Computed values

Within r2SCAN+D3(BJ), C28H24N2O4S4 (space group P-1) (at 2 GPa) (remark: doubtful: two programs disagree under rVV10) is found to have a volume strain εV of -9.739 %.
Within r2SCAN meta-GGA, Rb4PtAs2 (space group R-3m) (at 4.5 GPa) is found to have a volume strain εV of -17.14 %.
MnNi2In3 (space group P4/mmm) (at 1.5 GPa) was studied in DFT (PBEsol), where its volume strain εV equals -1.237 %.
Within HSE06+D3, CTe2 (space group P42/mnm) (at 2 GPa) is found to have a volume strain εV of -22.94 %.